Simulation summary

r2SCAN on HSE06 geometries gives a Mn dopant on a Hf site in ordered Hf0.5Zr0.5O2 (space group Pc) (polar orthorhombic phase, Hf and Zr in alternate (001) planes, charge -1, spin 2, about C1 symmetry, nucleus: Mn with 6 O at 1.93 to 2.44 Å, part of the defect and with the most spin) a N↑ − N↓ in the atom's Voronoi cell of 3.809 electrons.
PBEsol on HSE06 geometries gives Ca on Hf's site next to interstitial H in monoclinic HfO2 (space group P21/c) (charge 0, spin 1/2, about C1 symmetry, nucleus: Hf with 7 O at 2.07 to 2.16 Å, 2.07 Å from the atom with the most spin) (remark: this charge is never the stable one) a N↑ − N↓ in the atom's Voronoi cell of -0.012 electrons.
r2SCAN on HSE06 geometries gives the complex formed by a C antisite on the Si site and a Cl dopant on a C site in 4H-SiC (space group P63mc) (4H polytype, charge +2, spin 1/2, on the hexagonal site of Si and the quasi-cubic site of C, about Cs symmetry, nucleus: Si with 4 C at 1.87 to 1.91 Å, 2.61 Å from the atom with the most spin, mean of 2 alike) a N↑ − N↓ in the atom's Voronoi cell of 0.035 electrons.